Relaxed structures from a DFT study of interstitial H in amorphous In-Si oxide (In:Si = 5:1)

They can include metastable forms and reference structures, such as a clean host or a free molecule. Learned potentials proposed many of the starting structures, and made any amorphous part.

A periodic cell (HIn50O95Si10, charge -1), relaxed in r2SCAN:
156
Lattice="12.6234 0 0 0 12.6234 0 0 0 12.6234" pbc="T T T"
O 10.211 6.172 0.011
Si 11.258 4.972 0.103
O 11.875 8.132 0.131
O 8.22 7.871 0.219
O 2.584 4.889 0.855
O 3.792 10.81 1.01
O 5.529 3.729 1.089
In 3.175 6.865 1.109
Si 5.408 10.97 1.085
O 3.629 1.527 1.223
O 10.754 10.195 1.337
O 6.316 9.655 1.396
In 8.518 9.702 1.4
O 11.03 1.112 1.578
O 11.483 4.406 1.579
O 8.074 4.585 1.572
O 6.095 6.302 1.61
O 0.933 10.233 1.649
In 8.993 6.498 1.679
In 12.194 11.939 1.665
O 7.923 0.892 1.772
Si 6.488 4.763 1.914
In 12.29 8.597 2.138
In 3.551 3.334 2.263
O 5.579 12.065 2.309
In 0.68 4.929 2.424
O 1.322 6.954 2.61
In 3.516 12.535 2.597
O 1.432 0.124 2.814
O 1.508 3.136 2.796
O 10.886 7.046 2.802
O 3.959 7.738 2.798
In 7.359 2.332 3.009
O 8.214 8.003 2.978
In 6.006 8.073 2.952
O 8.683 10.887 3.132
H 3.894 4.715 3.253
In 10.634 1.53 3.463
O 6.358 4.142 3.452
O 11.703 12.12 3.688
In 6.981 11.733 3.849
O 3.218 10.841 3.898
O 9.167 3.01 3.967
O 3.638 1.497 4.067
O 12.192 9.513 4.063
O 5.825 9.939 4.061
Si 10.983 6.293 4.235
O 12.145 5.187 4.317
O 9.432 5.593 4.349
In 1.049 11.175 4.274
In 1.495 1.8 4.352
In 2.755 7.282 4.377
In 10.27 10.828 4.467
O 6.738 1.103 4.643
O 6.419 6.87 4.712
Si 4.433 10.284 4.838
O 12.024 2.252 4.861
O 9.712 0.468 5.021
Si 9.135 4.133 5.134
In 8.331 7.523 5.1
O 3.71 5.67 5.418
In 5.859 5.052 5.455
O 10.975 7.302 5.505
O 4.025 8.844 5.479
O 1.02 0.239 5.747
O 1.811 3.618 5.677
O 9.107 9.386 5.678
In 4.837 1.316 5.768
O 4.811 11.57 5.801
O 7.714 4.074 5.924
O 1.605 7.467 6.04
In 12.588 8.769 5.992
O 7.574 11.426 6.02
O 4.558 3.438 6.098
O 1.551 10.172 6.125
In 12.317 3.985 6.15
Si 3.163 4.333 6.203
In 11.578 0.665 6.296
O 11.346 11.113 6.285
In 8.22 0.764 6.401
O 10.159 4.064 6.376
Si 8.019 10.036 6.719
O 6.726 9.099 6.89
O 8.575 6.821 7.08
O 3.455 0.876 7.301
In 3.098 8.701 7.296
In 2.039 11.884 7.316
O 6.412 0.929 7.411
O 12.32 5.633 7.452
O 12.31 2.358 7.591
O 9.914 0.486 7.711
In 10.628 6.849 7.709
O 2.915 4.715 7.776
O 6.317 5.49 7.754
O 11.616 8.736 7.911
In 5.355 11.598 7.869
In 8.343 4.711 8.008
O 8.712 10.298 8.171
O 3.498 10.618 8.155
In 10.758 10.772 8.221
In 6.628 7.578 8.261
O 4.532 7.418 8.644
O 0.466 11.156 8.609
In 1.223 5.82 8.752
O 1.944 7.901 8.799
In 4.609 5.179 8.992
Si 0.215 2.368 9.124
In 3.451 1.819 9.181
O 8.389 2.926 9.196
O 9.719 5.793 9.248
O 1.428 1.235 9.268
O 5.1 3.117 9.31
In 6.633 1.593 9.449
In 0.479 9.143 9.445
O 5.993 10.417 9.486
O 4.86 0.329 9.64
O 0.738 3.811 9.628
In 9.749 0.859 9.743
O 11.734 1.643 10.098
O 7.864 12.576 10.12
O 7.251 7.954 10.215
O 10.817 11.623 10.155
O 2.629 5.711 10.285
O 12.528 7.252 10.302
In 7.918 10.195 10.266
O 9.823 8.983 10.41
In 0.399 12.202 10.425
In 3.467 7.671 10.53
In 4.435 11.248 10.744
O 3.119 9.67 10.829
In 9.187 7.036 10.907
O 5.173 5.386 10.997
O 3.23 2.657 11.214
O 0.252 10.168 11.247
In 8.61 3.526 11.33
O 7.861 5.408 11.364
O 2.471 12.135 11.407
O 6.828 2.23 11.538
In 1.807 4.27 11.56
O 9.452 1.557 11.732
In 5.141 3.432 11.659
O 10.726 3.85 11.704
Si 0.252 7.247 11.879
In 10.799 10.09 11.85
In 6.39 6.852 12.004
O 8.645 10.892 12.217
O 0.111 5.629 12.269
O 1.776 7.722 12.256
O 4.521 7.695 12.343
O 5.893 11.676 12.308
O 0.08 0.149 12.411
In 7.765 0.326 12.375
In 11.465 1.958 12.384
In 2.114 1.242 12.512
O 0.749 2.783 12.5
In 2.046 10.171 12.529

A periodic cell (HIn50O95Si10, charge -1), relaxed in HSE06:
156
Lattice="12.6234 0 0 0 12.6234 0 0 0 12.6234" pbc="T T T"
O 10.222 6.197 0.014
Si 11.263 4.993 0.101
O 11.897 8.138 0.146
O 8.206 7.884 0.225
O 2.579 4.891 0.845
O 3.786 10.843 1.031
O 5.542 3.735 1.053
In 3.168 6.858 1.106
Si 5.401 10.997 1.117
O 3.579 1.518 1.264
O 10.735 10.209 1.312
O 6.304 9.678 1.406
In 8.498 9.726 1.389
O 11.064 1.144 1.593
O 11.508 4.431 1.57
O 8.084 4.621 1.592
O 6.088 6.288 1.607
O 0.91 10.245 1.616
O 7.917 0.944 1.71
In 8.986 6.519 1.671
In 12.189 11.949 1.665
Si 6.495 4.752 1.903
In 12.278 8.618 2.141
In 3.532 3.355 2.218
In 0.672 4.939 2.45
O 5.571 12.073 2.353
O 1.33 6.943 2.628
In 3.5 12.53 2.637
O 1.521 3.167 2.836
O 10.886 7.059 2.81
O 3.958 7.721 2.788
O 1.419 0.115 2.854
In 6 8.055 2.932
In 7.363 2.298 3.024
O 8.197 8.004 2.978
O 8.66 10.893 3.138
H 3.946 4.689 3.227
O 6.356 4.099 3.428
In 10.643 1.539 3.473
O 11.676 12.111 3.675
O 3.202 10.84 3.932
In 6.948 11.681 3.897
O 9.166 3.016 3.959
O 3.616 1.453 4.123
O 12.193 9.521 4.063
O 5.797 9.903 4.056
Si 10.981 6.296 4.235
O 12.133 5.181 4.32
In 1.015 11.195 4.304
In 1.496 1.802 4.365
O 9.437 5.605 4.353
In 2.765 7.276 4.37
In 10.247 10.851 4.476
O 6.739 1.073 4.65
O 6.409 6.841 4.687
O 12.028 2.252 4.868
Si 4.421 10.269 4.85
O 9.709 0.493 5.023
Si 9.135 4.141 5.122
In 8.295 7.521 5.099
In 5.853 5.027 5.414
O 3.705 5.637 5.365
O 11.013 7.291 5.509
O 4.011 8.834 5.493
O 1.805 3.605 5.71
O 9.128 9.365 5.67
O 1.005 0.251 5.777
In 4.839 1.306 5.781
O 4.854 11.539 5.804
O 7.714 4.091 5.906
O 1.631 7.47 6.036
In 12.603 8.733 5.968
O 7.609 11.395 6.016
O 4.552 3.431 6.102
O 1.507 10.173 6.121
In 12.31 3.988 6.157
Si 3.161 4.333 6.194
In 11.559 0.691 6.31
O 11.31 11.163 6.29
In 8.216 0.733 6.405
O 10.157 4.062 6.361
Si 8.046 10.008 6.72
O 6.781 9.038 6.873
O 8.603 6.794 7.046
O 3.511 0.785 7.345
In 3.099 8.678 7.305
In 2.014 11.859 7.315
O 6.414 0.915 7.411
O 12.327 5.628 7.468
O 12.306 2.365 7.598
O 9.893 0.534 7.714
O 6.319 5.507 7.747
In 10.634 6.844 7.696
O 2.928 4.765 7.753
O 11.625 8.734 7.891
In 5.279 11.64 7.896
In 8.341 4.737 7.981
O 3.469 10.591 8.136
O 8.731 10.285 8.17
In 10.772 10.756 8.209
In 6.612 7.572 8.274
O 0.464 11.151 8.622
O 4.524 7.42 8.652
In 1.232 5.818 8.757
O 1.942 7.906 8.813
In 4.616 5.169 8.969
Si 0.223 2.365 9.124
In 3.455 1.785 9.209
O 8.358 2.979 9.176
O 9.701 5.826 9.236
O 1.437 1.236 9.259
O 5.072 3.099 9.28
In 6.642 1.612 9.429
In 0.465 9.138 9.437
O 6.001 10.454 9.478
O 0.754 3.803 9.624
O 4.872 0.334 9.688
In 9.765 0.833 9.747
O 11.749 1.631 10.094
O 10.82 11.606 10.133
O 7.869 12.603 10.115
O 7.247 7.955 10.209
O 2.628 5.708 10.289
O 12.531 7.271 10.31
In 7.918 10.192 10.258
O 9.811 8.982 10.431
In 0.395 12.199 10.43
In 3.462 7.671 10.532
In 4.473 11.252 10.789
O 5.216 5.367 10.944
In 9.182 7.041 10.91
O 3.184 9.672 10.888
O 3.249 2.661 11.231
O 0.256 10.165 11.233
In 8.623 3.536 11.285
O 7.887 5.416 11.399
O 2.466 12.14 11.405
O 6.843 2.254 11.5
In 5.159 3.44 11.635
In 1.809 4.267 11.558
O 9.468 1.572 11.703
O 10.723 3.86 11.721
In 10.803 10.084 11.845
Si 0.261 7.255 11.882
In 6.396 6.831 11.998
O 0.113 5.636 12.249
O 8.626 10.901 12.198
In 7.768 0.348 12.348
O 4.521 7.628 12.329
O 1.785 7.723 12.257
O 5.886 11.707 12.345
O 0.068 0.149 12.407
In 11.468 1.968 12.388
In 2.121 1.239 12.502
O 0.759 2.769 12.476
In 2.046 10.194 12.525

A periodic cell (In50O95Si10), relaxed in r2SCAN:
155
Lattice="12.6234 0 0 0 12.6234 0 0 0 12.6234" pbc="T T T"
O 10.242 6.114 0.134
O 11.881 8.12 0.095
Si 11.319 4.938 0.161
O 8.249 7.846 0.241
O 5.412 3.817 0.938
O 2.686 4.891 0.957
O 3.821 10.809 0.982
Si 5.442 10.969 1.028
In 3.179 6.923 1.085
O 3.675 1.444 1.167
O 6.34 9.646 1.342
O 10.784 10.194 1.32
In 8.543 9.705 1.375
O 11.066 1.099 1.526
O 11.605 4.317 1.608
O 6.05 6.33 1.57
O 0.97 10.252 1.605
In 12.238 11.939 1.627
O 7.923 0.986 1.679
In 8.958 6.458 1.732
O 7.912 4.529 1.912
Si 6.308 4.784 1.911
In 12.307 8.61 2.103
In 3.725 3.225 2.221
O 5.624 12.059 2.257
In 0.766 4.967 2.428
O 1.338 7.011 2.57
In 3.548 12.492 2.566
O 1.477 0.181 2.831
O 10.923 7.058 2.796
O 3.973 7.748 2.787
In 6.016 8.099 2.913
In 7.39 2.412 2.955
O 8.219 8.011 2.977
O 1.883 3.415 3.08
O 8.703 10.924 3.089
O 5.783 4.039 3.332
In 10.668 1.522 3.414
O 11.741 12.124 3.648
In 6.994 11.743 3.825
O 9.209 3.01 3.907
O 3.232 10.825 3.875
O 3.741 1.546 3.982
O 12.242 9.519 4.033
O 5.847 9.939 4.022
Si 11.034 6.316 4.233
O 12.196 5.2 4.315
O 9.484 5.608 4.317
In 2.732 7.338 4.348
In 1.072 11.188 4.269
In 1.565 1.813 4.36
In 10.314 10.813 4.405
O 6.796 1.137 4.583
O 6.434 6.802 4.606
O 12.073 2.259 4.792
Si 4.459 10.28 4.811
O 9.764 0.472 4.993
O 3.589 5.492 5.044
Si 9.143 4.144 5.06
In 8.3 7.533 5.107
In 5.801 5.054 5.41
O 11.035 7.301 5.517
O 4.061 8.846 5.475
O 9.174 9.392 5.616
O 1.064 0.249 5.737
In 4.903 1.362 5.716
O 7.674 4.093 5.744
O 4.859 11.584 5.736
O 1.782 3.487 5.834
O 1.633 7.479 6.041
In 12.604 8.784 5.979
O 7.59 11.413 6.014
O 4.535 3.463 6.134
In 12.293 3.972 6.139
Si 3.118 4.337 6.121
O 1.586 10.177 6.118
In 11.615 0.657 6.247
O 11.399 11.098 6.23
O 10.111 4.03 6.348
In 8.273 0.752 6.364
Si 8.082 10.015 6.67
O 6.853 8.978 6.757
O 8.636 6.775 7.044
O 3.558 0.834 7.256
O 6.466 0.971 7.349
In 3.103 8.727 7.289
In 2.06 11.896 7.316
O 12.298 5.59 7.481
O 12.268 2.341 7.571
O 2.946 4.966 7.621
O 6.332 5.524 7.644
O 9.96 0.435 7.686
In 10.647 6.848 7.749
In 5.372 11.659 7.803
In 8.362 4.725 7.9
O 11.636 8.729 7.907
O 8.76 10.249 8.133
O 3.537 10.644 8.148
In 10.8 10.776 8.168
In 6.65 7.603 8.262
O 4.558 7.457 8.596
O 0.483 11.125 8.581
In 1.235 5.809 8.744
O 1.965 7.889 8.798
In 4.627 5.205 8.871
O 1.474 1.185 9.141
In 3.491 1.793 9.137
Si 0.266 2.335 9.068
O 8.405 2.966 9.106
O 5.108 3.136 9.22
O 9.669 5.785 9.278
In 6.684 1.606 9.387
In 0.481 9.114 9.437
O 6.061 10.405 9.367
O 4.927 0.338 9.61
O 0.833 3.756 9.588
In 9.813 0.812 9.716
O 11.819 1.607 10.085
O 10.848 11.586 10.129
O 7.903 12.581 10.077
O 7.285 7.933 10.215
In 7.963 10.192 10.23
O 2.663 5.674 10.277
O 12.542 7.199 10.287
O 9.843 8.939 10.421
In 0.432 12.176 10.388
In 3.494 7.646 10.488
In 4.489 11.212 10.647
O 5.285 5.443 10.833
O 3.176 9.649 10.805
In 9.218 7.005 10.976
O 3.28 2.662 11.165
In 8.695 3.535 11.205
O 0.284 10.152 11.229
O 2.517 12.12 11.307
O 6.879 2.271 11.455
In 5.204 3.49 11.492
In 1.867 4.262 11.585
O 7.924 5.371 11.602
O 9.51 1.571 11.662
O 10.802 3.854 11.712
In 10.825 10.073 11.832
Si 0.271 7.23 11.864
In 6.41 6.874 11.977
O 1.793 7.721 12.219
O 8.675 10.895 12.184
O 5.919 11.657 12.241
In 7.79 0.348 12.316
In 11.537 1.952 12.345
O 0.162 5.622 12.311
O 4.532 7.677 12.304
O 0.157 0.15 12.377
In 2.189 1.211 12.426
In 2.089 10.178 12.484
O 0.842 2.78 12.566

A periodic cell (HIn50O95Si10, charge +1), relaxed in r2SCAN:
156
Lattice="12.6234 0 0 0 12.6234 0 0 0 12.6234" pbc="T T T"
O 11.917 8.111 0.015
Si 11.332 4.951 0.142
O 10.238 6.112 0.175
O 8.242 7.796 0.316
O 3.739 10.617 0.932
O 2.659 4.91 0.957
Si 5.342 10.842 0.956
O 3.612 1.43 1.108
O 5.367 3.801 1.071
In 3.183 6.946 1.211
O 10.761 10.151 1.24
O 6.336 9.629 1.422
In 8.558 9.652 1.352
O 10.974 1.097 1.526
O 11.654 4.341 1.583
O 0.91 10.273 1.595
In 12.119 11.915 1.562
O 6.102 6.321 1.698
O 7.749 0.811 1.798
In 8.954 6.404 1.796
O 7.92 4.437 1.857
Si 6.322 4.763 2
In 12.289 8.589 2.07
O 5.447 12.009 2.121
In 3.598 3.205 2.164
In 0.75 5.022 2.473
O 1.343 7.049 2.521
In 3.458 12.505 2.524
O 1.41 0.231 2.804
O 10.94 7.017 2.781
O 4.017 7.755 2.927
In 7.422 2.43 2.98
O 8.254 7.985 3.034
O 1.816 3.43 3.108
In 6.057 8.153 3.066
O 8.699 10.86 3.068
In 7.017 11.908 3.433
In 10.709 1.476 3.458
O 5.929 4.059 3.455
O 11.667 12.104 3.607
O 3.711 1.573 3.938
O 3.185 10.862 3.874
O 9.235 2.948 3.951
O 12.142 9.539 3.994
O 5.84 10.085 4.13
In 0.978 11.214 4.138
Si 11.007 6.3 4.233
O 9.471 5.543 4.28
In 1.556 1.831 4.407
O 12.164 5.193 4.355
In 2.714 7.36 4.424
In 10.24 10.814 4.455
O 6.783 1.08 4.56
O 6.49 6.892 4.783
O 12.056 2.234 4.86
Si 4.43 10.438 4.857
O 9.709 0.375 5.002
Si 9.169 4.106 5.083
O 3.646 5.556 5.107
In 8.443 7.528 5.151
In 5.87 5.076 5.463
O 10.828 7.336 5.474
O 1.019 0.2 5.701
In 4.874 1.405 5.695
O 3.881 9.082 5.655
O 8.919 9.517 5.666
O 1.809 3.547 5.849
O 7.718 4.063 5.793
O 1.278 7.348 5.756
O 4.674 11.744 5.813
In 12.469 8.774 5.936
H 2.301 9.661 5.855
O 1.511 10.216 6.034
O 4.576 3.491 6.121
Si 3.168 4.367 6.14
In 12.321 3.985 6.184
In 11.592 0.621 6.315
O 11.376 11.012 6.259
In 8.213 0.711 6.359
O 10.136 4.029 6.378
O 7.32 11.432 6.529
Si 7.902 9.966 6.864
O 6.663 8.93 7.006
O 8.695 6.791 7.133
O 3.416 1.073 7.218
O 6.443 1.183 7.338
In 2.137 12.006 7.276
O 12.296 5.612 7.515
O 12.3 2.322 7.586
O 9.924 0.399 7.684
O 3.043 4.972 7.657
In 3.962 8.845 7.736
O 6.435 5.417 7.753
In 5.554 11.788 7.82
In 8.477 4.615 7.928
In 10.699 6.884 7.92
O 11.738 8.725 7.944
In 10.772 10.661 8.209
O 3.63 10.836 8.205
O 8.756 10.027 8.257
In 6.963 7.407 8.382
O 2.223 7.914 8.466
O 0.588 11.18 8.512
In 1.336 5.916 8.639
O 4.845 7.385 8.886
In 4.699 5.181 8.969
In 3.481 1.866 9.143
Si 0.251 2.365 9.106
O 8.468 2.908 9.197
O 1.46 1.222 9.263
O 5.141 3.161 9.334
O 9.666 5.765 9.347
In 0.885 9.2 9.31
In 6.682 1.651 9.433
O 5.995 10.385 9.386
O 4.917 0.383 9.576
O 0.828 3.8 9.568
In 9.776 0.808 9.719
O 11.759 1.644 10.086
O 10.854 11.571 10.1
O 7.857 12.575 10.062
O 0.176 7.306 10.178
O 2.666 5.692 10.252
In 7.883 10.124 10.297
In 0.392 12.18 10.344
O 7.303 7.917 10.356
O 9.839 8.858 10.437
O 3.05 9.551 10.626
In 4.388 11.206 10.555
In 3.557 7.54 10.672
O 5.188 5.453 11.012
In 9.207 6.965 11.071
O 0.312 10.138 11.126
O 3.258 2.682 11.176
In 8.668 3.493 11.306
O 2.504 12.059 11.304
In 1.824 4.274 11.546
O 6.845 2.235 11.551
In 5.174 3.469 11.607
O 7.88 5.335 11.625
O 9.466 1.513 11.714
O 10.761 3.842 11.744
Si 0.338 7.253 11.785
In 10.881 9.999 11.756
In 6.406 6.851 12.106
O 0.13 5.639 12.179
O 8.629 10.866 12.179
O 5.846 11.51 12.171
O 0.115 0.136 12.345
In 7.741 0.278 12.318
In 11.509 1.945 12.35
O 1.84 7.716 12.268
In 2.137 1.195 12.354
In 2.033 10.129 12.434
O 0.814 2.773 12.528
O 4.565 7.749 12.466

A periodic cell (HIn50O95Si10, charge +1), relaxed in HSE06:
156
Lattice="12.6234 0 0 0 12.6234 0 0 0 12.6234" pbc="T T T"
O 11.935 8.116 0.03
Si 11.331 4.965 0.15
O 10.242 6.131 0.181
O 8.232 7.808 0.307
O 2.643 4.906 0.942
O 3.727 10.585 0.938
Si 5.317 10.848 0.966
O 3.552 1.419 1.134
O 5.344 3.807 1.078
In 3.17 6.934 1.195
O 10.743 10.167 1.211
In 8.544 9.669 1.331
O 6.329 9.647 1.426
O 11.006 1.123 1.544
O 11.674 4.365 1.585
O 0.882 10.278 1.558
In 12.11 11.918 1.557
O 6.149 6.303 1.692
O 7.713 0.814 1.78
O 7.932 4.412 1.826
In 8.926 6.412 1.772
Si 6.342 4.743 1.992
In 3.548 3.22 2.104
In 12.288 8.601 2.077
O 5.411 12.007 2.135
In 0.741 5.029 2.503
O 1.352 7.039 2.523
In 3.445 12.521 2.572
O 1.403 0.228 2.847
O 10.938 7.034 2.788
O 4.032 7.707 2.905
In 7.444 2.418 2.989
O 8.241 7.97 3.032
O 1.825 3.448 3.127
In 6.057 8.149 3.055
O 8.684 10.849 3.07
In 7.008 11.909 3.401
In 10.73 1.485 3.472
O 5.988 4.047 3.453
O 11.649 12.098 3.591
O 3.176 10.874 3.903
O 3.697 1.559 3.979
O 9.243 2.954 3.962
O 12.148 9.556 4.001
O 5.827 10.078 4.118
Si 10.997 6.303 4.229
In 0.95 11.244 4.173
O 9.469 5.55 4.282
In 1.569 1.841 4.431
O 12.155 5.199 4.361
In 2.743 7.345 4.407
In 10.225 10.842 4.463
O 6.789 1.06 4.553
O 6.48 6.889 4.781
O 12.068 2.237 4.873
Si 4.431 10.437 4.863
O 9.711 0.391 5
Si 9.177 4.117 5.089
O 3.664 5.558 5.123
In 8.419 7.535 5.145
In 5.881 5.063 5.445
O 10.843 7.332 5.476
O 1.011 0.209 5.727
In 4.87 1.391 5.716
O 1.322 7.374 5.738
O 3.879 9.079 5.651
O 8.936 9.514 5.667
O 7.733 4.078 5.808
H 2.289 9.668 5.827
O 4.698 11.731 5.825
O 1.815 3.564 5.855
In 12.485 8.746 5.911
O 1.505 10.214 6.032
O 4.583 3.49 6.119
Si 3.181 4.371 6.15
In 12.329 3.994 6.192
In 11.585 0.649 6.336
O 11.358 11.063 6.265
In 8.208 0.696 6.352
O 10.149 4.049 6.378
O 7.344 11.42 6.559
Si 7.931 9.958 6.875
O 6.698 8.924 7.01
O 8.693 6.793 7.112
O 3.404 1.054 7.232
O 6.44 1.161 7.331
In 2.153 11.982 7.271
O 12.32 5.625 7.511
O 12.316 2.336 7.597
O 9.907 0.467 7.679
O 3.051 4.974 7.665
In 3.907 8.818 7.717
O 6.439 5.423 7.758
In 5.573 11.759 7.83
In 8.476 4.633 7.931
In 10.7 6.874 7.87
O 11.738 8.723 7.913
In 10.787 10.654 8.193
O 3.651 10.807 8.188
O 8.787 10.021 8.264
In 6.947 7.403 8.37
O 2.201 7.908 8.492
O 0.621 11.172 8.523
In 1.34 5.901 8.662
O 4.826 7.385 8.868
In 4.712 5.165 8.96
Si 0.244 2.375 9.123
In 3.481 1.832 9.156
O 8.433 2.953 9.203
O 1.452 1.241 9.304
O 5.114 3.138 9.322
O 9.673 5.8 9.32
In 0.854 9.189 9.304
In 6.678 1.662 9.416
O 6.03 10.401 9.412
O 4.92 0.363 9.569
O 0.815 3.811 9.581
In 9.778 0.795 9.722
O 11.741 1.656 10.083
O 10.869 11.565 10.071
O 7.857 12.618 10.058
O 0.17 7.316 10.189
O 2.665 5.694 10.271
O 7.309 7.891 10.335
In 7.899 10.087 10.303
In 0.397 12.175 10.341
O 9.826 8.862 10.476
In 4.406 11.199 10.564
In 3.553 7.545 10.66
O 3.084 9.554 10.651
O 5.23 5.414 10.977
In 9.212 6.958 11.061
O 0.317 10.134 11.113
O 3.263 2.68 11.191
In 8.661 3.487 11.303
O 2.502 12.058 11.304
O 6.839 2.244 11.541
In 1.816 4.268 11.546
In 5.171 3.458 11.603
O 7.911 5.339 11.631
O 9.464 1.517 11.708
O 10.744 3.845 11.777
Si 0.343 7.255 11.792
In 10.906 9.987 11.755
In 6.417 6.821 12.087
O 0.123 5.643 12.168
O 8.591 10.88 12.167
O 5.812 11.533 12.191
O 0.097 0.132 12.335
In 7.727 0.287 12.299
In 2.129 1.187 12.337
O 1.843 7.716 12.267
In 11.501 1.948 12.35
O 4.566 7.671 12.446
In 2.033 10.137 12.427
O 0.811 2.758 12.504

A periodic cell (HIn50O95Si10, charge +1), relaxed in r2SCAN:
156
Lattice="12.6234 0 0 0 12.6234 0 0 0 12.6234" pbc="T T T"
O 0.854 2.928 0.109
Si 11.282 4.985 0.186
O 10.232 6.176 0.177
O 11.916 8.144 0.156
O 8.213 7.82 0.272
O 2.776 4.923 0.8
In 3.545 6.84 0.921
O 3.743 10.656 0.944
Si 5.351 10.874 0.885
O 5.448 3.702 0.991
O 3.676 1.389 1.131
O 6.294 9.613 1.318
O 10.724 10.249 1.302
In 8.495 9.684 1.363
O 11.035 1.154 1.549
O 5.825 6.294 1.522
O 11.561 4.354 1.634
In 12.237 12.017 1.627
O 0.903 10.296 1.666
O 7.78 0.903 1.783
In 8.957 6.496 1.796
In 0.962 4.6 1.931
Si 6.238 4.79 1.923
O 7.852 4.618 1.957
O 5.513 12.046 2.031
In 12.109 8.753 2.129
In 3.914 3.003 2.4
In 3.474 12.411 2.483
O 3.902 7.807 2.698
O 1.44 0.213 2.828
O 1.234 6.612 2.903
O 10.851 7.138 2.86
In 7.447 2.497 2.998
O 8.138 8.039 3.001
In 5.956 8.197 2.974
O 2.033 3.37 3.088
O 8.709 10.903 3.068
O 5.759 4.04 3.363
In 7.039 11.976 3.404
In 10.7 1.52 3.469
H 0.637 6.266 3.614
O 11.714 12.129 3.647
O 9.272 3.058 3.893
O 3.213 10.837 3.852
O 3.779 1.45 3.97
O 5.883 10.139 3.991
O 12.223 9.535 4.084
Si 10.966 6.369 4.295
In 2.832 7.291 4.344
In 1.05 11.188 4.266
In 1.581 1.809 4.411
O 12.113 5.259 4.393
O 9.421 5.662 4.352
O 6.798 1.129 4.548
In 10.28 10.865 4.46
O 6.374 6.817 4.599
O 12.078 2.259 4.843
Si 4.479 10.375 4.787
O 9.711 0.437 4.993
Si 9.137 4.176 5.069
O 3.655 5.513 5.139
In 8.219 7.607 5.149
O 4.143 8.891 5.399
In 5.816 5.055 5.471
O 10.973 7.39 5.559
O 9.093 9.509 5.618
O 1.038 0.223 5.727
O 7.657 4.051 5.698
In 4.886 1.326 5.754
O 1.775 3.528 5.802
O 4.718 11.642 5.8
O 1.67 7.489 5.979
In 0.014 8.781 6.021
O 4.536 3.43 6.114
In 12.289 4.014 6.143
Si 3.135 4.316 6.149
O 1.63 10.175 6.124
In 11.61 0.669 6.315
O 11.399 11.115 6.283
In 8.226 0.736 6.366
O 10.08 4.052 6.377
O 7.408 11.422 6.462
O 6.88 8.893 6.757
Si 8.066 9.992 6.793
O 8.626 6.762 7.053
O 3.366 0.996 7.195
In 3.151 8.76 7.2
O 6.426 1.097 7.321
In 2.123 11.896 7.288
O 12.295 5.636 7.483
O 12.275 2.383 7.598
O 9.93 0.468 7.689
O 2.958 4.882 7.673
O 6.376 5.432 7.688
In 10.649 6.91 7.762
In 5.554 11.575 7.766
In 8.435 4.686 7.922
O 11.735 8.736 7.98
O 8.833 10.061 8.227
O 3.614 10.649 8.161
In 10.841 10.727 8.223
In 6.72 7.516 8.263
O 4.62 7.402 8.548
O 0.558 11.157 8.606
In 1.256 5.858 8.706
O 2.015 7.88 8.671
In 4.652 5.168 8.916
In 3.468 1.782 9.11
Si 0.217 2.397 9.116
O 8.411 2.939 9.149
O 1.422 1.264 9.272
O 5.094 3.112 9.287
O 9.714 5.804 9.28
In 6.652 1.593 9.383
O 6.042 10.303 9.376
O 4.904 0.284 9.488
In 0.689 9.186 9.501
O 0.769 3.835 9.626
In 9.782 0.834 9.724
O 11.739 1.71 10.124
O 10.865 11.629 10.137
O 7.878 12.57 10.055
O 7.334 7.876 10.205
O 2.681 5.734 10.252
In 7.919 10.141 10.271
O 0.114 7.291 10.385
In 3.54 7.683 10.364
In 0.442 12.213 10.407
O 9.828 8.933 10.498
In 4.333 11.145 10.48
O 2.892 9.612 10.664
O 5.239 5.388 10.931
In 9.254 6.985 10.992
O 3.223 2.644 11.145
In 8.656 3.495 11.235
O 0.244 10.214 11.285
O 2.503 12.114 11.332
O 6.835 2.207 11.486
In 1.868 4.28 11.483
In 5.152 3.42 11.55
O 7.945 5.35 11.597
O 9.467 1.557 11.718
O 10.763 3.899 11.739
In 10.809 10.118 11.825
In 6.455 6.853 11.921
Si 0.359 7.267 11.977
O 4.65 7.851 12.119
O 5.816 11.513 12.083
O 8.611 10.91 12.2
In 7.724 0.317 12.304
O 0.166 0.273 12.383
In 2.16 1.252 12.425
In 11.511 2.019 12.368
O 0.162 5.641 12.365
O 1.853 7.734 12.47
In 2.021 10.091 12.525
